{"formula": "strontium copper zirconium selenide (Sr2Cu2ZrSe5)", "sg": "C2/m", "case": "uniaxial strain ε = -1.5% along [010]", "xc": "PBEsol", "elastic strain energy [meV per atom]": 1.632, "σ (uniaxial, tension positive) [GPa]": -1.498}
{"formula": "Cr3Si-type AlMo3", "case": "+1.5% isotropic strain within the (111) plane", "xc": "PBEsol", "elastic strain energy [meV per atom]": 8.054, "average in-plane stress (tensile positive) [GPa]": 5.816}
{"formula": "NaB6C", "sg": "Amm2", "case": "+3% isotropic strain within the (001) plane", "xc": "r2SCAN", "elastic strain energy [meV per atom]": 19.82, "average in-plane stress (tensile positive) [GPa]": 12.59}
{"formula": "manganese sulfide (MnS2)", "sg": "P6_3mc", "case": "-3.6% biaxial (0001) strain at constant perpendicular cell length", "xc": "rev-vdW-DF2", "remark": "doubtful", "elastic strain energy [meV per atom]": 16.52}
{"formula": "W-Co compound WCo5", "sg": "Cmmm", "case": "+1.2% isotropic strain within the (001) plane", "xc": "EAM (force field)", "remark": "doubtful: it relaxed to a cell whose proportions differ from the given one's by over 8%", "elastic strain energy [meV per atom]": 1.300, "average in-plane stress (tensile positive) [GPa]": 1.246}
{"formula": "AlScYLaO6", "sg": "R3", "case": "uniaxial strain ε = -1.5% along [11-20]", "xc": "PBEsol", "elastic strain energy [meV per atom]": 2.029, "σ (uniaxial, tension positive) [GPa]": -3.362}
{"formula": "Pd2TeSeO6", "sg": "Cm", "case": "under uniaxial strain of +2% in the [010] direction, other dimensions fixed", "xc": "rVV10", "elastic strain energy [meV per atom]": 2.581, "σ (uniaxial, tension positive) [GPa]": 2.659}
{"formula": "FePd5Sb", "sg": "P4/mmm", "case": "-2.25% uniaxial strain along [110]", "xc": "MACE-MPA-0 (machine-learned potential)", "elastic strain energy [meV per atom]": 3.873, "σ (uniaxial, tension positive) [GPa]": -3.449}
{"formula": "C16H4Cl4N4", "sg": "P-1", "case": "+1% biaxial (010) strain at constant perpendicular cell length", "xc": "rVV10", "elastic strain energy [meV per atom]": 0.266, "average in-plane stress (tensile positive) [GPa]": 0.330}
{"formula": "L12 GaFe3", "case": "uniaxial strain ε = -0.75% along [111]", "xc": "MACE-MPA-0 (machine-learned potential)", "elastic strain energy [meV per atom]": 0.511, "σ (uniaxial, tension positive) [GPa]": -1.796}
{"formula": "Au-Ag compound Au2Ag3", "sg": "Immm", "case": "sheared by +1.8% between the [010] and [100] axes", "xc": "PET-OMAD-S (machine-learned potential)", "elastic strain energy [meV per atom]": 0.770, "shear stress τ [GPa]": 0.825}
{"formula": "V-Ru compound VRu3", "sg": "P6_3/mmc", "case": "sheared by +1.8% between the [0001] and [11-20] axes", "xc": "PET-OMat-S (machine-learned potential)", "elastic strain energy [meV per atom]": 1.149, "shear stress τ [GPa]": 1.422}
{"formula": "Lu-Co-Ga compound LuCoGa5", "sg": "P4/mmm", "case": "uniaxial strain ε = -1.6% along [110]", "xc": "MACE-MPA-0 (machine-learned potential)", "elastic strain energy [meV per atom]": 1.638, "σ (uniaxial, tension positive) [GPa]": -1.961}
{"formula": "AuKPSe3", "sg": "C2/m", "case": "uniaxial strain ε = -1.2% along [100]", "xc": "r2SCAN", "elastic strain energy [meV per atom]": 0.311, "σ (uniaxial, tension positive) [GPa]": -0.270}
{"formula": "yttrium sulfide (Y2S3)", "sg": "Fddd", "case": "-2% isotropic strain within the (001) plane", "xc": "CHGNet 0.3.0 (machine-learned potential)", "elastic strain energy [meV per atom]": 3.308, "average in-plane stress (tensile positive) [GPa]": -1.017}
{"formula": "Al3GaSbAs3", "sg": "P3m1", "case": "+1.2% isotropic strain within the (0001) plane", "xc": "MACE-MPA-0 (machine-learned potential)", "elastic strain energy [meV per atom]": 2.891, "average in-plane stress (tensile positive) [GPa]": 1.515}
{"formula": "strontium titanium aluminum oxide (Sr3TiAl2O9)", "sg": "P-3m1", "case": "under uniaxial strain of +3% in the [0001] direction, other dimensions fixed", "xc": "CHGNet 0.3.0 (machine-learned potential)", "elastic strain energy [meV per atom]": 8.394, "σ (uniaxial, tension positive) [GPa]": 7.564}
{"formula": "cerium iridium boride (CeIr3B)", "sg": "Pm-3m", "case": "-2.4% isotropic strain within the (001) plane", "xc": "MACE-MPA-0 (machine-learned potential)", "elastic strain energy [meV per atom]": 21.45, "average in-plane stress (tensile positive) [GPa]": -9.727}
{"formula": "Zr-Ta-Mo compound ZrTaMo4", "sg": "Cmmm", "case": "sheared by +3.6% between the [010] and [001] axes", "xc": "CHGNet 0.3.0 (machine-learned potential)", "elastic strain energy [meV per atom]": 0.857, "shear stress τ [GPa]": 0.471}
{"formula": "YHf2Al4", "sg": "I4/mmm", "case": "-0.8% biaxial strain in the (001) plane", "xc": "r2SCAN", "elastic strain energy [meV per atom]": 1.776, "average in-plane stress (tensile positive) [GPa]": -1.692}
{"formula": "cubic CsPbCl3", "sg": "Pm-3m", "case": "-2% biaxial strain in the (001) plane", "xc": "PBEsol", "elastic strain energy [meV per atom]": 7.066, "average in-plane stress (tensile positive) [GPa]": -1.495}
{"formula": "AgCuB2Se4", "sg": "I-4", "case": "+0.5% isotropic strain within the (001) plane", "xc": "PBEsol", "elastic strain energy [meV per atom]": 0.246, "average in-plane stress (tensile positive) [GPa]": 0.542}
{"formula": "C10F8", "sg": "P21/c", "case": "+2.4% uniaxial strain along [010]", "xc": "r²SCAN+D3(BJ)", "elastic strain energy [meV per atom]": 0.164, "σ (uniaxial, tension positive) [GPa]": 0.197}
{"formula": "Lu6O3N2", "sg": "C2/m", "case": "+1.5% isotropic strain within the (100) plane", "xc": "PET-MAD-S 1.6 (machine-learned potential)", "elastic strain energy [meV per atom]": 6.170, "average in-plane stress (tensile positive) [GPa]": 4.415}